Relaxed structures from a DFT study of Ti on C's site at the 90° Shockley partial in C (Fd-3m)

They can include metastable forms and reference structures, such as a clean host or a free molecule. Learned potentials proposed many of the starting structures, and made any amorphous part.

The defect in the dipole's cell (C575Ti, charge -1, net moment 1 μB), relaxed in r2SCAN:
576
Lattice="12.3639 -12.4029 0.0097 13.8274 12.4029 -0.0127 0 0 10.0687" pbc="T T T"
C 12.932 -10.569 0.018
C 14.341 -10.036 0.017
C 9.926 -8.521 0.014
C 14.281 -8.492 0.012
C 11.371 -7.989 0.012
C 15.703 -7.961 0.009
C 6.926 -6.459 0.005
C 11.345 -6.438 0.009
C 15.689 -6.435 0.008
C 12.801 -5.924 0.009
C 17.13 -5.93 0.004
C 12.819 -4.38 0.008
C 17.146 -4.412 0.01
C 14.283 -3.875 0.008
C 18.593 -3.928 0.023
C 9.897 -3.841 0.004
C 18.63 -2.403 0.035
C 22.832 -2.429 0.009
C 9.957 -2.287 0.007
C 14.348 -2.334 0.006
C 2.36 -1.813 0.015
C 11.472 -1.791 0.007
C 15.819 -1.84 0.001
C 2.196 -0.246 0.033
C 11.62 -0.246 0.018
C 0.71 0.264 0.018
C 4.979 0.318 0.045
C 13.101 0.255 0.006
C 13.231 1.803 0.013
C 22.446 1.768 0.031
C 4.834 1.894 0.006
C 8.993 1.93 0.018
C 14.706 2.305 0.01
C 23.852 2.33 0.022
C 10.424 2.377 0.007
C 19.295 3.806 -0.005
C 10.482 3.902 0.005
C 14.807 3.854 0
C 20.771 4.35 -0.003
C 11.929 4.394 0.003
C 7.638 5.947 0
C 11.954 5.926 0.003
C 16.318 5.919 -0.005
C 9.08 6.436 0.013
C 13.4 6.439 -0.001
C 17.787 6.454 -0.001
C 9.077 7.944 0.029
C 13.383 7.98 -0.001
C 17.765 8.016 -0.003
C 10.504 8.458 0.003
C 14.821 8.505 -0.003
C 14.757 10.052 -0.002
C 11.861 10.538 -0.004
C 20.078 -1.955 0.136
C 19.331 2.199 0.06
C 8.771 0.448 0.173
C 20.419 -0.495 0.445
C 7.27 0.46 0.842
C 21.91 -0.457 1.111
C 6.944 1.946 1.139
C 7.663 -3.812 1.23
C 7.673 -2.231 1.202
C 9.26 -1.739 1.248
C 18.094 -0.327 1.233
C 15.285 0.235 1.24
C 16.976 2.268 1.244
C 8.323 2.476 1.249
C 17.035 3.827 1.245
C 5.482 4.459 1.232
C 10.777 -10.586 1.279
C 12.192 -10.051 1.279
C 12.117 -8.503 1.272
C 16.427 -8.469 1.262
C 9.159 -8.024 1.269
C 13.55 -7.98 1.27
C 9.135 -6.447 1.263
C 13.528 -6.439 1.268
C 17.842 -6.439 1.257
C 19.285 -5.957 1.268
C 6.183 -5.938 1.262
C 10.607 -5.924 1.267
C 14.972 -5.925 1.267
C 19.291 -4.459 1.282
C 10.619 -4.364 1.266
C 14.992 -4.392 1.266
C 6.17 -4.345 1.254
C 20.724 -3.977 1.323
C 12.102 -3.86 1.267
C 16.443 -3.895 1.266
C 16.501 -2.36 1.264
C 3.128 -2.318 1.274
C 12.168 -2.315 1.268
C 22.124 -1.955 1.273
C 17.953 -1.885 1.273
C 4.589 -1.759 1.281
C 13.657 -1.811 1.264
C 13.789 -0.267 1.257
C 4.436 -0.197 1.343
C 9.511 -0.19 1.312
C 24.752 0.243 1.256
C 2.893 0.294 1.304
C 10.966 0.281 1.284
C 11.091 1.831 1.271
C 15.435 1.778 1.251
C 2.717 1.856 1.269
C 21.576 2.225 1.284
C 12.551 2.327 1.268
C 4.103 2.404 1.259
C 21.509 3.82 1.26
C 12.631 3.87 1.262
C 8.344 3.961 1.259
C 18.537 4.33 1.255
C 9.782 4.426 1.263
C 14.099 4.378 1.258
C 9.799 5.936 1.27
C 14.124 5.923 1.258
C 18.536 5.923 1.252
C 11.236 6.439 1.264
C 15.586 6.438 1.254
C 11.225 7.963 1.265
C 15.566 7.994 1.255
C 12.65 8.491 1.259
C 17.019 8.532 1.255
C 12.593 10.031 1.256
C 14.004 10.566 1.257
C 13.86 12.136 1.259
C 20.724 -2.488 1.365
C 19.904 1.686 1.364
C 19.554 0.144 1.478
C 7.367 -0.157 2.316
C 7.019 -1.696 2.448
C 6.205 2.472 2.436
C 12.939 -10.567 2.534
C 14.345 -10.034 2.536
C 9.918 -8.525 2.526
C 14.282 -8.493 2.529
C 11.369 -7.993 2.527
C 15.704 -7.967 2.525
C 6.922 -6.462 2.52
C 11.344 -6.44 2.525
C 15.689 -6.442 2.524
C 8.396 -5.922 2.516
C 12.801 -5.925 2.525
C 17.124 -5.939 2.52
C 12.82 -4.381 2.524
C 17.137 -4.429 2.525
C 8.397 -4.337 2.508
C 18.576 -3.964 2.532
C 14.284 -3.874 2.524
C 5.433 -3.816 2.518
C 9.891 -3.835 2.523
C 18.594 -2.48 2.543
C 22.829 -2.409 2.536
C 9.941 -2.277 2.529
C 14.351 -2.333 2.521
C 5.39 -2.218 2.512
C 2.351 -1.814 2.527
C 11.467 -1.787 2.531
C 15.815 -1.836 2.518
C 15.94 -0.288 2.502
C 24.043 -0.294 2.49
C 2.191 -0.245 2.539
C 11.616 -0.244 2.545
C 17.402 0.184 2.475
C 22.501 0.196 2.454
C 0.717 0.264 2.524
C 13.111 0.259 2.529
C 17.654 1.734 2.532
C 13.247 1.804 2.521
C 22.36 1.766 2.509
C 4.809 1.943 2.526
C 8.96 1.879 2.517
C 14.742 2.308 2.514
C 23.818 2.322 2.515
C 10.406 2.354 2.524
C 19.268 3.813 2.538
C 10.473 3.892 2.522
C 14.817 3.856 2.513
C 6.202 3.967 2.473
C 20.764 4.349 2.517
C 11.925 4.389 2.52
C 16.308 4.359 2.51
C 7.631 4.455 2.51
C 11.951 5.922 2.52
C 16.323 5.922 2.51
C 7.638 5.954 2.523
C 9.082 6.435 2.535
C 13.398 6.437 2.517
C 17.798 6.45 2.509
C 13.382 7.979 2.516
C 17.778 8.029 2.508
C 10.502 8.465 2.531
C 14.819 8.503 2.513
C 14.754 10.05 2.513
C 11.853 10.545 2.513
C 8.817 0.318 2.552
C 19.259 2.229 2.583
C 9.08 7.938 2.552
C 19.976 -1.951 2.657
C 5.029 0.447 2.697
C 19.646 -0.463 2.951
C 6.519 0.455 3.376
C 18.141 -0.452 3.617
C 7.665 -2.227 3.748
C 21.946 -0.315 3.749
C 6.847 1.934 3.671
C 10.76 -10.586 3.783
C 12.184 -10.053 3.787
C 12.114 -8.505 3.787
C 16.425 -8.463 3.789
C 9.168 -8.005 3.782
C 13.548 -7.982 3.787
C 9.142 -6.439 3.777
C 13.527 -6.441 3.785
C 17.844 -6.438 3.776
C 6.181 -5.934 3.776
C 10.61 -5.92 3.781
C 14.97 -5.928 3.783
C 19.285 -5.948 3.791
C 10.622 -4.363 3.78
C 14.989 -4.398 3.783
C 19.292 -4.446 3.801
C 6.17 -4.346 3.773
C 20.726 -3.957 3.826
C 12.105 -3.86 3.782
C 16.435 -3.905 3.782
C 7.659 -3.811 3.765
C 16.487 -2.382 3.781
C 3.118 -2.326 3.777
C 12.172 -2.315 3.783
C 17.92 -1.934 3.773
C 22.091 -1.892 3.787
C 4.557 -1.759 3.776
C 13.661 -1.81 3.779
C 9.222 -1.739 3.807
C 13.795 -0.265 3.78
C 4.287 -0.19 3.84
C 15.282 0.238 3.767
C 24.739 0.246 3.758
C 2.843 0.288 3.807
C 10.916 0.288 3.816
C 20.133 1.735 3.825
C 11.083 1.832 3.785
C 15.431 1.784 3.775
C 2.712 1.86 3.787
C 12.55 2.325 3.776
C 16.961 2.282 3.776
C 21.601 2.297 3.784
C 4.102 2.42 3.787
C 8.287 2.395 3.759
C 17.028 3.839 3.774
C 8.327 3.924 3.768
C 12.63 3.87 3.776
C 21.535 3.854 3.774
C 9.773 4.408 3.78
C 14.1 4.377 3.772
C 18.53 4.355 3.777
C 5.485 4.456 3.753
C 9.793 5.926 3.787
C 14.123 5.923 3.772
C 18.531 5.935 3.768
C 11.235 6.433 3.78
C 15.584 6.438 3.77
C 11.224 7.958 3.781
C 15.563 7.992 3.769
C 12.649 8.491 3.775
C 17.014 8.53 3.765
C 12.592 10.035 3.773
C 14.006 10.567 3.772
C 13.862 12.137 3.763
C 20.715 -2.45 3.863
C 9.365 -0.194 3.856
C 20.494 0.183 3.988
C 6.427 -0.175 4.829
C 9.923 -8.518 5.042
C 14.28 -8.492 5.047
C 11.37 -7.989 5.044
C 15.703 -7.96 5.044
C 6.926 -6.452 5.036
C 11.345 -6.437 5.042
C 15.69 -6.435 5.043
C 8.4 -5.919 5.032
C 12.801 -5.924 5.042
C 17.13 -5.929 5.037
C 12.819 -4.38 5.041
C 17.146 -4.411 5.043
C 8.403 -4.343 5.023
C 14.284 -3.875 5.04
C 5.401 -3.84 5.031
C 9.898 -3.839 5.037
C 22.824 -2.418 5.041
C 5.342 -2.288 5.024
C 9.958 -2.286 5.04
C 14.35 -2.333 5.038
C 2.359 -1.812 5.048
C 11.472 -1.79 5.039
C 15.821 -1.839 5.032
C 6.796 -1.72 4.96
C 15.982 -0.297 5.001
C 24.087 -0.287 5.019
C 11.621 -0.245 5.048
C 17.543 0.189 4.967
C 22.642 0.197 4.987
C 13.102 0.256 5.033
C 17.69 1.731 5.013
C 13.233 1.804 5.029
C 22.407 1.774 5.031
C 4.834 1.894 5.041
C 19.298 2.239 5.037
C 14.711 2.308 5.021
C 23.83 2.333 5.029
C 10.424 2.377 5.039
C 6.207 2.452 4.968
C 19.277 3.834 5.027
C 10.482 3.902 5.039
C 14.808 3.856 5.029
C 6.198 3.957 5.002
C 7.63 4.446 5.025
C 11.929 4.395 5.036
C 16.301 4.361 5.031
C 20.768 4.364 5.028
C 7.638 5.949 5.035
C 11.954 5.926 5.037
C 16.317 5.924 5.028
C 9.079 6.438 5.049
C 13.4 6.44 5.033
C 17.784 6.468 5.019
C 13.383 7.981 5.033
C 17.763 8.022 5.019
C 10.501 8.464 5.036
C 14.821 8.506 5.031
C 14.756 10.053 5.032
C 11.855 10.543 5.028
C 12.93 -10.568 5.051
C 14.34 -10.036 5.052
C 18.592 -3.924 5.057
C 18.627 -2.396 5.068
C 2.196 -0.246 5.067
C 0.709 0.265 5.052
C 4.98 0.319 5.08
C 8.993 1.93 5.051
C 9.075 7.948 5.064
C 20.069 -1.928 5.16
C 8.771 0.448 5.207
C 20.395 -0.438 5.464
C 7.271 0.46 5.876
C 21.892 -0.439 6.134
C 7.675 -2.228 6.235
C 20.068 1.723 6.215
C 6.944 1.946 6.173
C 10.76 -10.586 6.304
C 12.182 -10.051 6.307
C 12.112 -8.504 6.304
C 16.426 -8.469 6.296
C 9.159 -8.016 6.298
C 13.547 -7.981 6.304
C 9.14 -6.439 6.295
C 13.526 -6.44 6.302
C 17.842 -6.438 6.291
C 19.284 -5.954 6.303
C 6.186 -5.919 6.291
C 10.608 -5.921 6.299
C 14.971 -5.926 6.3
C 19.29 -4.454 6.316
C 10.621 -4.362 6.299
C 14.989 -4.395 6.3
C 6.173 -4.338 6.286
C 12.101 -3.861 6.3
C 16.441 -3.897 6.299
C 7.666 -3.805 6.264
C 16.495 -2.365 6.298
C 3.128 -2.318 6.307
C 12.166 -2.315 6.3
C 17.948 -1.882 6.308
C 22.114 -1.939 6.302
C 4.589 -1.759 6.315
C 13.651 -1.815 6.295
C 9.262 -1.737 6.282
C 13.781 -0.27 6.285
C 18.076 -0.325 6.277
C 9.512 -0.189 6.345
C 15.266 0.226 6.267
C 24.741 0.245 6.286
C 2.892 0.294 6.338
C 10.967 0.282 6.316
C 11.093 1.832 6.301
C 15.397 1.782 6.259
C 2.716 1.856 6.303
C 21.571 2.228 6.273
C 12.553 2.327 6.295
C 16.905 2.251 6.273
C 4.102 2.405 6.294
C 8.324 2.476 6.283
C 17.026 3.831 6.289
C 21.517 3.841 6.283
C 12.63 3.87 6.294
C 8.345 3.961 6.293
C 9.783 4.426 6.297
C 14.097 4.378 6.29
C 18.536 4.401 6.275
C 5.482 4.46 6.266
C 9.799 5.937 6.304
C 14.123 5.924 6.291
C 18.521 5.961 6.262
C 11.236 6.44 6.297
C 15.584 6.441 6.288
C 11.224 7.966 6.298
C 15.565 7.995 6.289
C 12.649 8.492 6.292
C 17.019 8.533 6.287
C 12.59 10.033 6.289
C 14.002 10.567 6.29
C 13.855 12.137 6.291
C 20.72 -3.963 6.354
C 20.714 -2.464 6.394
C 4.436 -0.198 6.377
C 19.539 0.198 6.528
C 7.368 -0.157 7.35
C 8.406 -4.326 7.542
C 5.39 -2.217 7.547
C 7.02 -1.695 7.483
C 15.89 -0.341 7.534
C 24.038 -0.295 7.522
C 17.306 0.131 7.504
C 22.491 0.195 7.491
C 17.346 1.61 7.542
C 22.359 1.758 7.541
C 14.717 2.307 7.547
C 23.81 2.318 7.544
C 6.205 2.472 7.47
C 14.808 3.855 7.547
C 6.202 3.967 7.507
C 19.301 4.064 7.516
C 16.299 4.36 7.542
C 20.78 4.407 7.539
C 7.631 4.456 7.544
C 16.319 5.926 7.544
C 17.793 6.46 7.542
C 13.381 7.979 7.55
C 17.776 8.032 7.544
C 14.819 8.504 7.548
C 14.753 10.05 7.547
C 11.852 10.545 7.546
C 12.932 -10.568 7.566
C 14.341 -10.034 7.568
C 9.913 -8.527 7.559
C 14.28 -8.493 7.563
C 11.364 -7.995 7.561
C 15.702 -7.967 7.559
C 6.953 -6.427 7.553
C 11.341 -6.442 7.559
C 15.688 -6.442 7.559
C 8.408 -5.898 7.55
C 12.798 -5.928 7.56
C 17.124 -5.938 7.554
C 12.816 -4.386 7.559
C 17.136 -4.428 7.56
C 18.575 -3.959 7.567
C 14.276 -3.882 7.558
C 5.434 -3.814 7.553
C 9.895 -3.828 7.558
C 18.592 -2.473 7.579
C 22.827 -2.407 7.566
C 9.944 -2.274 7.563
C 14.336 -2.349 7.555
C 15.786 -1.861 7.552
C 2.351 -1.815 7.562
C 11.467 -1.786 7.565
C 2.19 -0.245 7.572
C 11.615 -0.244 7.579
C 0.713 0.264 7.557
C 8.819 0.319 7.587
C 13.106 0.257 7.563
C 13.239 1.804 7.554
C 4.809 1.943 7.56
C 8.962 1.879 7.551
C 10.41 2.354 7.558
C 10.474 3.891 7.556
C 11.926 4.388 7.554
C 11.951 5.922 7.554
C 7.638 5.955 7.557
C 9.081 6.438 7.567
C 13.398 6.437 7.551
C 9.078 7.944 7.583
C 10.5 8.467 7.561
C 19.97 -1.935 7.694
C 5.029 0.447 7.731
Ti 19.154 2.178 7.805
C 19.643 -0.436 8.019
C 6.519 0.455 8.41
C 18.114 -0.449 8.654
C 6.848 1.934 8.705
C 10.758 -10.59 8.821
C 12.181 -10.054 8.822
C 12.111 -8.506 8.821
C 16.424 -8.463 8.823
C 9.167 -8.009 8.819
C 13.546 -7.983 8.821
C 9.144 -6.437 8.813
C 13.525 -6.443 8.819
C 17.844 -6.438 8.81
C 6.187 -5.928 8.815
C 10.61 -5.92 8.817
C 14.969 -5.93 8.818
C 19.285 -5.948 8.824
C 10.622 -4.363 8.816
C 14.986 -4.401 8.818
C 19.292 -4.446 8.835
C 6.172 -4.344 8.81
C 12.103 -3.862 8.817
C 16.433 -3.908 8.818
C 7.661 -3.808 8.801
C 16.48 -2.386 8.817
C 3.119 -2.328 8.814
C 12.169 -2.318 8.819
C 7.666 -2.226 8.784
C 17.917 -1.934 8.81
C 22.102 -1.904 8.826
C 4.557 -1.76 8.811
C 13.652 -1.816 8.816
C 9.223 -1.738 8.842
C 13.783 -0.271 8.82
C 21.967 -0.344 8.801
C 15.255 0.224 8.807
C 24.74 0.243 8.793
C 2.842 0.287 8.84
C 11.084 1.832 8.822
C 15.377 1.78 8.834
C 2.711 1.859 8.821
C 16.867 2.247 8.8
C 12.551 2.325 8.816
C 4.102 2.42 8.821
C 8.288 2.395 8.793
C 17.014 3.827 8.791
C 21.535 3.849 8.813
C 8.327 3.924 8.802
C 12.63 3.869 8.813
C 9.773 4.408 8.813
C 14.097 4.376 8.809
C 18.537 4.379 8.797
C 5.485 4.456 8.787
C 9.793 5.927 8.82
C 14.123 5.922 8.808
C 18.525 5.947 8.818
C 11.235 6.432 8.813
C 15.584 6.437 8.805
C 11.225 7.958 8.813
C 15.564 7.991 8.805
C 12.65 8.49 8.809
C 17.015 8.526 8.804
C 12.594 10.033 8.806
C 14.006 10.566 8.805
C 13.862 12.136 8.797
C 20.726 -3.958 8.858
C 20.718 -2.453 8.896
C 4.287 -0.191 8.874
C 9.366 -0.193 8.891
C 10.917 0.288 8.852
C 21.656 2.274 8.868
C 20.549 0.125 9.109
C 20.365 1.593 9.135
C 6.427 -0.176 9.864
C 6.796 -1.721 9.995
C 15.975 -0.3 10.039
C 17.529 0.18 9.997
C 22.663 0.183 10.034
C 17.669 1.712 10.026
C 6.206 2.452 10.002
C 6.198 3.957 10.036
C 8.399 -5.924 10.069
C 8.403 -4.346 10.059
C 5.402 -3.844 10.069
C 5.342 -2.289 10.06
C 24.099 -0.294 10.059
C 7.63 4.445 10.059
C 16.302 4.355 10.059
